Calculated properties

- Ca$_5$OSe$_4$ in I$\bar{4}$m2: GGA-PBEsol incompressibility 43 GPa
- La$_2$PtZnN in P4/mmm: GGA-PBEsol incompressibility 101 GPa
- Hf$_2$WIn in P4/mmm: r²SCAN incompressibility 141 GPa
- Ti$_6$N in P$\bar{3}$1m: GGA-PBEsol incompressibility 140 GPa
- ordered In$_{0.25}$Ga$_{0.25}$Al$_{0.5}$Sb$_{0.75}$As$_{0.25}$ in Cm, monoclinic: MACE-MPA-0 (machine-learned potential) incompressibility 49 GPa
- Ba$_2$AgAs in R$\bar{3}$m: HSE06 incompressibility 19 GPa
- CuAl$_4$GaO$_8$ in R3m: HSE06 incompressibility 207 GPa
- InAl$_3$N$_2$As$_2$ in P3m1: LDA incompressibility 102 GPa
- Cs$_2$PdH$_3$Cl in Amm2: GGA-PBEsol incompressibility 9 GPa
- In2H2O2SeS in Pm: MACE-MPA-0 (machine-learned potential) incompressibility 39 GPa
- Rb$_4$STe in R$\bar{3}$m: PET-OMat-S (machine-learned potential) incompressibility 13 GPa
- HfRuIrAl in F$\bar{4}$3m: LDA incompressibility 244 GPa